First-principles data

At the LDA level, an atomically thin sheet of ordered SnSe1.5S0.5 shows a mean distance to the nearest neighbour of 2.635 Å, a height between the outermost atoms of 3.187 Å, a lattice constant a of 7.462 Å, a mean distance from S to its 3 nearest neighbours of 2.581 Å and a mean distance from Se to its 3 nearest neighbours of 2.679 Å. According to PBE, the (11-20) face of GaInNAs (space group P3m1, No. 156) (t_film = 3.7 Å) has a mean distance to the nearest neighbour of 2.095 Å, a distance between the film's outermost nuclei of 3.053 Å and a shortest distance between two atoms of 1.880 Å. According to PBE, the (001) surface of MnP-type NiSi (space group Pnma) (11.2 Å film) has a mean distance to the nearest neighbour of 2.282 Å, a distance between the film's outermost nuclei of 9.788 Å and a shortest distance between two atoms of 2.255 Å. At the PBE level, the (100) surface of GaAl2P3 (space group I-4m2) (7.8 Å film) shows a mean distance to the nearest neighbour of 2.350 Å, a distance between the film's outermost nuclei of 6.266 Å and a shortest distance between two atoms of 2.334 Å. According to rev-vdW-DF2, an atomically thin sheet of FeLiI4 (space group C2/m, No. 12) (N = 2 layers) has a mean distance to the nearest neighbour of 2.770 Å, a height between the outermost atoms of 9.916 Å and a mean spacing of the layers of 6.652 Å. At the PBEsol level, the (001) face of NbYO4 (space group P2/c, No. 13) (t_film = 7.9 Å) shows a mean distance to the nearest neighbour of 1.933 Å, a distance between the film's outermost nuclei of 7.205 Å and a shortest distance between two atoms of 1.832 Å. At the PBE level, the (001) face of ordered Hf0.2Ti0.8N (space group Immm, No. 71) (t_film = 15.3 Å) shows a mean distance to the nearest neighbour of 2.084 Å, a distance between the film's outermost nuclei of 13.72 Å and a shortest distance between two atoms of 2.009 Å. At the PBEsol level, a film, in (110) orientation, of InSb (~12 Å thick, outermost Sb replaced by P) shows a mean distance to the nearest neighbour of 2.680 Å, a height between the outermost atoms of 9.002 Å and a distance from a replaced site to the nearest atom of the rest of the film of 2.552 Å.